Compound; Symmetry; Method; Remark; Result
D019 Co3Pt; P63/mmc; DFT (r2SCAN); -; "C11 353 GPa; C12 184 GPa; C13 142 GPa; C33 425 GPa; C44 93.1 GPa"
triclinic Y6TcI10; P-1; r2SCAN+rVV10; -; theoretical E_g 0.70 eV
tetragonal Y5PdAl4; P4/mmm; DFT (r2SCAN); metallic, and in good metals electrons carry most of the heat; "Pugh's ratio B/G 1.99; longitudinal acoustic velocity 4.99 km/s; transverse sound velocity 2.74 km/s; average acoustic velocity 3.05 km/s; characteristic Debye temperature Θ 320 K; minimum lattice contribution to the thermal conductivity 0.72 W/m·K"
Y2Rh5InGe2; P4/mbm; DFT (r2SCAN); -; "L* (CIELAB colour) 78; CIELAB a* 0.00; b* (CIELAB color) 10; C*_ab 10"
orthorhombic Sr3Sn2S7; Pbam; DFT (r2SCAN); -; energy spacing of the two uppermost valence bands 0.00 eV
monoclinic Eu3V2O8; C2; DFT (r2SCAN); -; E(VB) − E(VB−1) in the spin channel of the valence-band maximum 0.00 eV
tetragonal LiScTl2; P4/mmm; DFT (r2SCAN); -; "average atomic basin volume of lithium from Bader analysis 4.0 Å^3; average atomic basin volume of scandium from Bader analysis 13.0 Å^3; average atomic basin volume of thallium from Bader analysis 35.4 Å^3"
TaP2O7; Pa-3; DFT (r2SCAN); -; "effective density of states at the valence band edge at 300 K 1e+21 per cm³; E(VB) − E(VB−1) in the spin channel of the valence-band maximum 0.00 eV"
monoclinic SrBi4S7; Cm; r2SCAN+rVV10; -; "electron effective mass along b 0.18 m0; electron effective mass along a direction 7° from [100] 0.33 m0; electron mass 7° off the ab-plane normal 4.0 m0"
rhombohedral LaCo3; R-3m; DFT (r2SCAN); -; "spectral reflectance R(λ) at 450 nm 57 %; spectral reflectance R(λ) at 550 nm 57 %; spectral reflectance R(λ) at 633 nm 54 %; spectral reflectance R(λ) at 650 nm 54 %"
LaY2Cu; P4mm; DFT (r2SCAN); -; "L* (CIELAB colour) 78; CIELAB a* 1; b* (CIELAB color) 3; C*_ab 3"
triclinic NiCr2Ti3(PO4)6; P1; r2SCAN+U; -; "occupation n_3p per P atom 1.0; normalized first moment of the occupied P 3p projected density of states about the VBM -7.67 eV; occupation n_2p per O atom 5.0; normalized first moment of the occupied O 2p projected density of states about the VBM -5.46 eV"